formula & system & functional & remark & result \\
\hline
amorphous In-Ga-Zn-O (In:Ga:Zn = 5:1:6) & O atom (bonded to 1 In and 3 Zn; 2.62 Å from the defect) at interstitial H (charge -1; as a hydroxyl; nearest metals Zn at 2.4 Å, Zn at 2.5 Å, In at 2.6 Å, In at 2.6 Å and In at 3.1 Å) & HSE06 on r²SCAN geometries & such values missed their lab check; a learned potential made the glass; it may ionize in a larger cell; metals trap two of the electrons, and in HSE06 such forms are almost never as stable as charge +1; includes a lasting rearrangement of the glass & ¹⁷O quadrupole coupling C_Q (eQV_zz/h) -1.56 MHz \\
amorphous InGaZnO4 & O atom (bonded to 2 In and 2 Ga; 3.12 Å from the defect) at an O vacancy holding one H (charge -1; as H on metal; the missing O was bonded to 2 In, 1 Ga and 1 Zn; nearest metals In at 2.1 Å, Ga at 2.1 Å, Zn at 2.2 Å, In at 2.3 Å and Zn at 3.3 Å) & HSE06 on r²SCAN geometries & such values missed their lab check; a learned potential made the glass; it may ionize in a larger cell; metals trap two of the electrons, and in HSE06 such forms are almost never as stable as charge +1 & ¹⁷O quadrupole coupling C_Q (eQV_zz/h) -3.01 MHz \\
amorphous In-Ga-Zn-O (In:Ga:Zn = 1:3:2) & O atom (bonded to 1 Ga and 2 Zn; 2.76 Å from the defect) at an O vacancy (charge +2; the missing O was bonded to 1 In, 1 Ga and 1 Zn; nearest metals Zn at 2.4 Å, In at 2.9 Å, Ga at 3.2 Å, Ga at 3.3 Å and Ga at 3.4 Å) & r²SCAN & such values missed their lab check; a learned potential made the glass & ¹⁷O quadrupole coupling C_Q (eQV_zz/h) -4.86 MHz; quadrupolar asymmetry 0.68 \\
amorphous In-Ga-Zn oxide (In:Ga:Zn = 4:2:3) & O atom (bonded to 3 In at 2.12 to 2.21 Å), defect-free, quenched sample 6 & LAK on r²SCAN geometries & such values missed their lab check; a learned potential made the glass & ¹⁷O quadrupole coupling C_Q (eQV_zz/h) 3.74 MHz \\
amorphous Ga2O3 & O atom (bonded to 3 Ga at 1.85 to 2.06 Å), defect-free, quenched sample 1 & r²SCAN & such values missed their lab check; a learned potential made the glass & ¹⁷O quadrupole coupling C_Q (eQV_zz/h) 5.21 MHz; quadrupolar asymmetry 0.45 \\
amorphous indium-zinc oxide (1:3 In:Zn) & O atom (bonded to 1 In and 3 Zn at 1.94 to 2.11 Å), defect-free, melt-quenched sample 1 & LAK on r²SCAN geometries & such values missed their lab check; a learned potential made the glass & ¹⁷O quadrupole coupling C_Q (eQV_zz/h) 4.12 MHz \\
amorphous gallium-zinc oxide (2:1 Ga:Zn) & O atom (bonded to 2 Ga and 1 Zn; 3.50 Å from the defect) at an O vacancy holding one H (charge +1; as H on metal; the missing O was bonded to 2 Ga and 1 Zn; nearest metals Ga at 1.8 Å, Zn at 2.0 Å, Ga at 2.5 Å, Zn at 3.1 Å and Ga at 3.3 Å) & LAK on r²SCAN geometries & such values missed their lab check; a learned potential made the glass & ¹⁷O quadrupole coupling C_Q (eQV_zz/h) 4.31 MHz \\
amorphous In-Ga-Zn-O (In:Ga:Zn = 2:1:2) & O atom (bonded to 2 In and 2 Zn; 3.43 Å from the defect) at an O vacancy holding one H (charge -1; as H on metal; the missing O was bonded to 3 In and 1 Ga; nearest metals Ga at 1.6 Å, In at 2.2 Å, In at 2.4 Å, In at 2.5 Å and Ga at 3.4 Å) & r²SCAN & such values missed their lab check; a learned potential made the glass; the structure isn't a minimum in HSE06; it may ionize in a larger cell; metals trap two of the electrons, and in HSE06 such forms are almost never as stable as charge +1 & ¹⁷O quadrupole coupling C_Q (eQV_zz/h) 2.46 MHz; quadrupolar asymmetry 0.77 \\
amorphous In-Ga oxide (In:Ga = 1:1) & O atom (bonded to 2 In and 2 Ga; 3.62 Å from the defect) at interstitial H (charge -1; as a hydroxyl; nearest metals Ga at 2.4 Å, Ga at 2.4 Å, Ga at 2.6 Å, In at 2.9 Å and In at 3.1 Å) & r²SCAN & such values missed their lab check; a learned potential made the glass; it may ionize in a larger cell; metals trap two of the electrons, and in HSE06 such forms are almost never as stable as charge +1; includes a lasting rearrangement of the glass & ¹⁷O quadrupole coupling C_Q (eQV_zz/h) 0.73 MHz; quadrupolar asymmetry 0.79 \\
amorphous indium-gallium oxide (2:1 In:Ga) & O atom (bonded to 3 In and 1 Ga; 2.58 Å from the defect) at interstitial H (charge -1; as a hydroxyl; nearest metals In at 2.4 Å, In at 2.5 Å, In at 2.6 Å, Ga at 2.8 Å and In at 3.1 Å) & r²SCAN & such values missed their lab check; a learned potential made the glass; the structure isn't a minimum in HSE06; it may ionize in a larger cell; metals trap two of the electrons, and in HSE06 such forms are almost never as stable as charge +1 & ¹⁷O quadrupole coupling C_Q (eQV_zz/h) -2.25 MHz; quadrupolar asymmetry 0.42 \\
amorphous In-Ga-Zn-O (In:Ga:Zn = 10:1:1) & O atom (bonded to 2 In, 1 Ga and 1 Zn; 3.63 Å from the defect) at an O vacancy holding two H (charge +2; as one H on metal and a hydroxyl; the missing O was bonded to 2 In, 1 Ga and 1 Zn; nearest metals In at 2.1 Å, Zn at 2.2 Å, In at 2.2 Å, Ga at 2.4 Å and Ga at 3.7 Å) & HSE06 on r²SCAN geometries & such values missed their lab check; a learned potential made the glass & ¹⁷O quadrupole coupling C_Q (eQV_zz/h) 3.07 MHz \\
amorphous In-Ga-Zn oxide (In:Ga:Zn = 2:3:1) & O atom (bonded to 3 Ga; 2.78 Å from the defect) at interstitial H (charge +1; as a hydroxyl; nearest metals Ga at 2.4 Å, Zn at 2.8 Å, In at 2.8 Å, In at 3.4 Å and In at 3.5 Å) & HSE06 on r²SCAN geometries & such values missed their lab check; a learned potential made the glass & ¹⁷O quadrupole coupling C_Q (eQV_zz/h) 5.66 MHz \\
amorphous In2O3 & O atom (bonded to 4 In; 3.53 Å from the defect) at interstitial H (charge -1; as H on metal; nearest metals In at 1.8 Å, In at 2.2 Å, In at 2.8 Å, In at 3.4 Å and In at 3.5 Å) & LAK on r²SCAN geometries & such values missed their lab check; a learned potential made the glass; usually not the lowest form at this charge & ¹⁷O quadrupole coupling C_Q (eQV_zz/h) 2.53 MHz \\
amorphous In-Ga-Zn-O (In:Ga:Zn = 2:1:1) & O atom (bonded to 3 In and 1 Zn; 3.27 Å from the defect) at interstitial H (charge +1; as a hydroxyl; nearest metals Ga at 2.5 Å, In at 2.6 Å, In at 2.6 Å, Zn at 2.8 Å and In at 2.9 Å) & r²SCAN & such values missed their lab check; a learned potential made the glass & ¹⁷O quadrupole coupling C_Q (eQV_zz/h) -3.64 MHz; quadrupolar asymmetry 0.29 \\
amorphous In-Ga-Zn-O (In:Ga:Zn = 5:1:3) & O atom (of a hydroxyl; neighbours Ga at 1.96 Å (which has 4 O), In at 2.27 Å (6 O), In at 2.30 Å (6 O); H at 1.001 Å; 1.0 Å from the defect) at interstitial H (charge +1; as a hydroxyl; nearest metals Zn at 2.4 Å, In at 2.6 Å, Ga at 2.6 Å, In at 2.8 Å and In at 3.1 Å) & LAK on r²SCAN geometries & such values missed their lab check; a learned potential made the glass & ¹⁷O quadrupole coupling C_Q (eQV_zz/h) -5.11 MHz; quadrupolar asymmetry 0.14 \\
amorphous In-Ga-Zn-O (In:Ga:Zn = 2:2:1) & O atom (bonded to 3 In and 1 Zn; to 3 In without the defect; 3.15 Å from the defect) at interstitial H (charge -1; as a hydroxyl; nearest metals Zn at 2.6 Å, In at 2.7 Å, In at 2.8 Å, In at 3.0 Å and Ga at 3.2 Å) & LAK on r²SCAN geometries & such values missed their lab check; a learned potential made the glass; metals trap two of the electrons, and in HSE06 such forms are almost never as stable as charge +1; includes a lasting rearrangement of the glass & ¹⁷O quadrupole coupling C_Q (eQV_zz/h) -2.64 MHz \\